DFT results

When La5Si3N9 [Cmce] is calculated with r2SCAN, the mean Bader basin volume V_Bader of La is 18.9 Å^3, the mean Bader basin volume V_Bader of Si is 3.2 Å^3 and the mean Bader basin volume V_Bader of N is 15.6 Å^3.
When monoclinic WBaF7 [#11] is calculated with r2SCAN+U, the mean Bader basin volume V_Bader of Ba is 23.5 Å^3, the mean Bader basin volume V_Bader of W is 9.4 Å^3 and the mean Bader basin volume V_Bader of F is 13.8 Å^3.
We ran r2SCAN+U on LiCrGe2O6 [P21/c] and found that its mean Bader basin volume V_Bader of Li is 3.2 Å^3, its mean Bader basin volume V_Bader of Cr is 7.8 Å^3, its mean Bader basin volume V_Bader of Ge is 7.5 Å^3 and its mean Bader basin volume V_Bader of O is 13.7 Å^3.
We ran r2SCAN on tetragonal ZnPt2PdMg2Sc2 [#115] and found that its mean Bader basin volume V_Bader of Sc is 10.4 Å^3, its mean Bader basin volume V_Bader of Mg is 5.6 Å^3, its mean Bader basin volume V_Bader of Pd is 23.1 Å^3, its mean Bader basin volume V_Bader of Pt is 29.8 Å^3 and its mean Bader basin volume V_Bader of Zn is 20.1 Å^3.
When tetragonal Ga2PtLaSi [#107] is calculated with r2SCAN, the mean Bader basin volume V_Bader of La is 21.5 Å^3, the mean Bader basin volume V_Bader of Pt is 25.4 Å^3, the mean Bader basin volume V_Bader of Ga is 15.9 Å^3 and the mean Bader basin volume V_Bader of Si is 18.9 Å^3.
When D019 AlLa3 is calculated with r2SCAN, the mean Bader basin volume V_Bader of La is 30.0 Å^3 and the mean Bader basin volume V_Bader of Al is 33.7 Å^3.
When Gd4GeO8 [Pnma] is calculated with r2SCAN, the mean Bader basin volume V_Bader of Gd is 14.8 Å^3, the mean Bader basin volume V_Bader of Ge is 8.3 Å^3 and the mean Bader basin volume V_Bader of O is 14.5 Å^3.
When monoclinic Na3CrBO7P [#11] is calculated with r2SCAN+U, the mean Bader basin volume V_Bader of Na is 8.4 Å^3, the mean Bader basin volume V_Bader of Cr is 8.0 Å^3, the mean Bader basin volume V_Bader of B is 1.7 Å^3, the mean Bader basin volume V_Bader of P is 2.8 Å^3 and the mean Bader basin volume V_Bader of O is 15.8 Å^3.
We ran r2SCAN on tetragonal Al8Ru [#139] and found that its mean Bader basin volume V_Bader of Ru is 30.4 Å^3 and its mean Bader basin volume V_Bader of Al is 13.3 Å^3.
We ran r2SCAN on orthorhombic AuCaBaSi3 [#69] and found that its mean Bader basin volume V_Bader of Ba is 25.6 Å^3, its mean Bader basin volume V_Bader of Ca is 15.5 Å^3, its mean Bader basin volume V_Bader of Au is 31.3 Å^3 and its mean Bader basin volume V_Bader of Si is 23.8 Å^3.
We ran r2SCAN+rVV10 on Ac2HgO2 [I4/mmm] and found that its mean Bader basin volume V_Bader of Hg is 42.2 Å^3, its mean Bader basin volume V_Bader of Ac is 24.9 Å^3 and its mean Bader basin volume V_Bader of O is 15.1 Å^3.
We ran r2SCAN+rVV10 on KSnAsS5 [Pbam] and found that its mean Bader basin volume V_Bader of K is 22.8 Å^3, its mean Bader basin volume V_Bader of Sn is 15.2 Å^3, its mean Bader basin volume V_Bader of As is 20.3 Å^3 and its mean Bader basin volume V_Bader of S is 29.8 Å^3.